Simulation summary

r²SCAN gives Heusler Fe2TiSn a vibrational free energy F_vib at T = 50 K of 35 meV/atom, a vibrational free energy F_vib at T = 100 K of 33 meV/atom, a vibrational free energy F_vib at T = 200 K of 18 meV/atom, a vibrational free energy F_vib at T = 298 K of -8 meV/atom, a vibrational free energy F_vib at T = 600 K of -128 meV/atom and a vibrational free energy F_vib at T = 1000 K of -348 meV/atom. r2SCAN+rVV10 and r2SCAN gives MgHg2S3 (space group Cmc21) a mean LO phonon frequency ωLO of 27 meV. r²SCAN gives Ga7BN8 (space group Cm) (absolute temperature 600 K) a phononic part of the thermal conductivity for heat flow along the crystallographic a axis of 18 W/m-K, a b-direction phonon thermal conductivity kph of 19 W/m-K and a lattice thermal conductivity κl in the c direction of 18 W/m-K. r²SCAN gives Ag2Al2TeS3 (space group C2) (remark: signs depend on the cell's orientation) a piezoelectric coefficient e14 of 0.01 C/m², a piezoelectric coefficient e16 of 0.19 C/m², a piezoelectric coefficient e21 of 0.39 C/m², a piezoelectric coefficient e22 of 0.08 C/m², a piezoelectric coefficient e23 of -0.17 C/m² and a piezoelectric coefficient e25 of -0.14 C/m².